Calculated properties

compound  symmetry  system  functional  remark  result  expt.
intermetallic CeZnIn  No. 194  -  hybrid DFT (HSE06)  -  density of states within about 0.2 eV of the Fermi level 0.507 states/eV per atom; spin polarisation near the Fermi level 30.16 %; largest spin moment on one atom 1.106 μB  -
hexagonal gallium telluride  -  at 4 GPa  DFT (LDA)  -  density of states within about 0.2 eV of the Fermi level 0.030 states/eV per atom  -
Cu2Co3PtAl2  Pmmm  on the lattice of Ir2Co3PtAl2  DFT (r2SCAN)  -  density of states within about 0.2 eV of the Fermi level 0.600 states/eV per atom; spin polarisation near the Fermi level -44.12 %; largest spin moment on one atom 1.775 μB  -
SrMgLiSi2 (strontium magnesium lithium silicide)  No. 131  -  hybrid DFT (HSE06)  -  density of states within about 0.2 eV of the Fermi level 0.175 states/eV per atom  -
intermetallic Sc2TaCo  No. 44  -1% (010) biaxial strain  r2SCAN-L  -  density of states within about 0.2 eV of the Fermi level 0.839 states/eV per atom; mean Fermi velocity 2.670 10⁵ m/s  -
rhenium ditelluride  No. 187  -  mBEEF  -  density of states within about 0.2 eV of the Fermi level 0.699 states/eV per atom  -
PuSb  P4/mmm  -  hybrid DFT (HSE06)  doubtful: it relaxed to a cell whose proportions differ from the given one's by over 8%  density of states within about 0.2 eV of the Fermi level 0.558 states/eV per atom; spin polarisation near the Fermi level 14.03 %; largest spin moment on one atom 5.143 μB  PuSb (Fm-3m): ordered moment = 0.63 μB (for Pu)
SrAuAs  P-6m2  at 1.5 GPa  r2SCAN+D4  -  density of states within about 0.2 eV of the Fermi level 0.054 states/eV per atom  -
W2Al3C5  R-3m  -  DFT (r2SCAN)  -  density of states within about 0.2 eV of the Fermi level 0.316 states/eV per atom  -
YScNb3C4  Cm  -2.4% biaxial strain in the (001) plane  DFT (PBEsol)  -  density of states within about 0.2 eV of the Fermi level 0.329 states/eV per atom; energy relative to the unstrained cell 22.90 meV/atom; mean in-plane stress, positive in tension -11.96 GPa  -
GeMoSe3Te  Pm  on the lattice of SnMoSe3Te  rev-vdW-DF2  -  density of states within about 0.2 eV of the Fermi level 0.492 states/eV per atom  -
Ti2AlN MAX phase  -  +0.75% (11-20) biaxial strain  DFT (PBEsol)  -  density of states within about 0.2 eV of the Fermi level 0.469 states/eV per atom; energy relative to the unstrained cell 1.392 meV/atom; mean in-plane stress, positive in tension 2.680 GPa  -
Hf2Co2SiGe3  No. 38  -  DFT (PBEsol)  -  density of states within about 0.2 eV of the Fermi level 0.450 states/eV per atom  -
Ti4IrNi3  R-3m  -  DFT (LDA)  -  density of states within about 0.2 eV of the Fermi level 1.293 states/eV per atom  -
La2ScAg  I4/mmm  -  DFT (PBEsol)  -  density of states within about 0.2 eV of the Fermi level 1.214 states/eV per atom  -
TiMoCo3Pt3  P-4m2  -  WC  -  density of states within about 0.2 eV of the Fermi level 0.940 states/eV per atom; spin polarisation near the Fermi level -39.72 %; largest spin moment on one atom 1.363 μB  -
HfTe2  P63/mmc  -  r2SCAN+rVV10  -  density of states within about 0.2 eV of the Fermi level 0.181 states/eV per atom  -
intermetallic WMoIr2Co4  No. 38  +0.5% (001) biaxial strain  DFT (PBEsol)  -  density of states within about 0.2 eV of the Fermi level 0.789 states/eV per atom; spin polarisation near the Fermi level 6.78 %; largest spin moment on one atom 0.532 μB; energy relative to the unstrained cell 1.119 meV/atom; mean in-plane stress, positive in tension 2.859 GPa  -
intermetallic Fe5Co2Ni  No. 35  -  DFT (PBEsol)  -  density of states within about 0.2 eV of the Fermi level 1.154 states/eV per atom; spin polarisation near the Fermi level -33.20 %; largest spin moment on one atom 2.396 μB  -
intermetallic NiFe  No. 221  -  DFT (LDA)  -  density of states within about 0.2 eV of the Fermi level 1.734 states/eV per atom; mean Fermi velocity 2.369 10⁵ m/s; spin polarisation near the Fermi level -79.97 %; largest spin moment on one atom 2.648 μB  Fe0.5Ni0.5 (alloy, Fm-3m): ordered moment = 2.6 μB (for Fe, neutron diffraction and magnetometry)
HfGe (hafnium germanide)  No. 71  -  WC  -  density of states within about 0.2 eV of the Fermi level 0.861 states/eV per atom; mean Fermi velocity 3.702 10⁵ m/s  -
intermetallic Fe2Co5Ni  No. 139  -  hybrid DFT (HSE06)  -  density of states within about 0.2 eV of the Fermi level 0.307 states/eV per atom; spin polarisation near the Fermi level -30.71 %; largest spin moment on one atom 3.318 μB  -
intermetallic Mo4Al  No. 87  -  rSCAN  -  density of states within about 0.2 eV of the Fermi level 0.540 states/eV per atom  -
intermetallic CoRuAgCu  No. 25  -  DFT (LDA)  -  density of states within about 0.2 eV of the Fermi level 1.243 states/eV per atom; mean Fermi velocity 2.663 10⁵ m/s; spin polarisation near the Fermi level -39.65 %; largest spin moment on one atom 1.447 μB  -